Calculated properties

| Compound | Symmetry | System | Functional | Remark | Result |
|---|---|---|---|---|---|
| Ni₃ZnO₇ | R3̄ | +1% biaxial strain in the (0001) plane | PBEsol | doubtful | hole mass (harmonic mean over directions) 5.381 m_e |
| KAlSe₂ | I4/mcm | -2.4% biaxial strain in the (001) plane | HLE17 | - | median energy of the optical transitions 6.970 eV |
| ZrW2NbC4 | C2/m | - | LAK | - | density of states within about 0.2 eV of the Fermi level 0.240 states/eV per atom |
| Sc2ZrAs3 | I4/mmm | - | PET-OMat-S (machine-learned potential) | - | elastic constant C44 37.27 GPa; Poisson's ratio (Hill average) 0.261; longitudinal speed of sound in a polycrystal 5.565 km/s; transverse speed of sound in a polycrystal 3.163 km/s; elastic Debye temperature 382.3 K |
| Co₃Ir₂Si₅ | C2/m | - | PBEsol+DMFT | - | largest lasting moment of a d shell in the paramagnet 0.209 μB; largest instantaneous moment of a d shell 1.361 μB; mass enhancement of the quasiparticles 1.226 |
| TiSnTaS₆ | R3 | +1.6% biaxial strain in the (0001) plane | r²SCAN | - | density of states within about 0.2 eV of the Fermi level 0.204 states/eV per atom |
| CoAg₂CuIn₂ | P3m1 | - | PBEsol | - | density of states within about 0.2 eV of the Fermi level 0.657 states/eV per atom; spin polarisation near the Fermi level -45.71 %; largest spin moment on one atom 0.766 μB |
| Nb2TiSiC4 | P3m1 | - | LDA | - | density of states within about 0.2 eV of the Fermi level 0.454 states/eV per atom |
| ZnHgSi₂P₄ | I4̄ | - | HSE06 | doubtful: it includes the strain energy of another functional's geometry | formation energy -0.25 eV per atom |
| CBr₂OS | P2₁/c | on the lattice of CCl2OS | r2SCAN+D3(BJ) | - | bulk modulus 20 GPa |
| MnIr₂Al₃ | P4/mmm | -3.6% biaxial strain in the (110) plane | MACE-MPA-0 (machine-learned potential) | - | energy relative to the unstrained cell 47.09 meV/atom; mean in-plane stress, positive in tension -17.97 GPa |
| TiVCr₂N₄ | Pm | - | HSE06 | doubtful | theoretical band gap 0.00 eV |
| CdZnO₂ | Pmmm | at 8 GPa | r2SCAN+D3(BJ) | - | volume 10.8 Å³ per atom |
| BaPt₂P | I4₁/amd | +4.5% biaxial strain in the (110) plane, other dimensions held | MGGAC | - | theoretical band gap 0.00 eV |
| AgCdGaTe₂Se | Cc | +3% biaxial strain in the (100) plane, other dimensions held | PBEsol | - | mean in-plane stress, positive in tension 2.998 GPa |
| HfPd₂Se₆ | C2/m | -1% biaxial strain in the (010) plane | r2SCAN+rVV10 | - | longest distance from Pd to its first shell of neighbours 2.555 Å; strain normal to the (010) plane 0.384 % |
| Mn₄Fe₂GaSn | Pmmm | - | PBEsol | without LO-TO splitting | highest zone-center phonon 304 cm⁻¹ |
| CaAu₂Sn₇ | I4/mmm | - | HSE06 | - | density of states within about 0.2 eV of the Fermi level 0.414 states/eV per atom |
| Cu2ZnGaTe4 | I-4 | - | SevenNet-l3i5 (machine-learned potential) | - | formation energy -0.27 eV per atom |
| TiNi₂Zn | P4/mmm | - | BEEF-vdW | - | volume 13.1 Å³ per atom |
| CdLi₄As₂ | R3̄m | - | HSE06 | doubtful | theoretical smallest direct gap 0.889 eV |
| PbHfS₃ | R3m | - | r²SCAN | - | energy relative to the Pm-3m structure -111.9 meV/atom |
| V2Ti2O7 | Fd-3m | - | r²SCAN | - | electron effective mass 0.93 electron masses |
| Li₂GeTe₃ | Imm2 | - | LDA | - | formation energy -0.45 eV per atom |
| NaYSSe | R3m | - | optB88-vdW | - | electron effective mass 0.55 electron masses |
| AlIn₂Sb₃ | Imm2 | +2% uniaxial strain along [100] | optPBE-vdW | - | theoretical band gap 0.00 eV |
| Ba₂GaTaO₆ | Fm3̄m | - | vdW-DF-C09 | - | formation energy -3.20 eV per atom |
| CaNiBr₆ | R3̄ | - | HSE12s | - | theoretical band gap 1.25 eV |
| Pt3S5Se | R3 | - | B3LYP | - | theoretical smallest direct gap 1.883 eV |
| K₂AlF₆ | P3̄m1 | at 20 GPa | SevenNet-0 (machine-learned potential) | - | volume 11.0 Å³ per atom |
| Cu3Au-type Ni₃Sn | - | +1% biaxial strain in the (001) plane | HSEsol | doubtful: the average over energy may be far from the value at the Fermi level itself, and can even change the other way | density of states within about 0.2 eV of the Fermi level 0.372 states/eV per atom |
| CsK₃S₂ | Ibam | - | PBEsol | - | energy relative to the P-4m2 order -10.15 meV/atom |